Computed values

hydroxylated (-111) surface of monoclinic ZrO2 with 4.5 bridging OH groups per nm², surface Zr atom (bonded to 6 O, and to Br of the adsorbate; 1.7 Å below the adsorbate-free surface's top heavy atom) beside reacted HBr (split into Br (on Zr) and H (on O)), adsorbed at a surface density of 0.75 × 10¹⁴ per cm²
functional: PBEsol ΔSCF on r²SCAN+rVV10 geometries
remark: its lab check passed, but had no case like this; other products may be lower; less sure for a transition metal in a compound
Zr 3d5/2 core-level shift with respect to the substrate line: 0.09 eV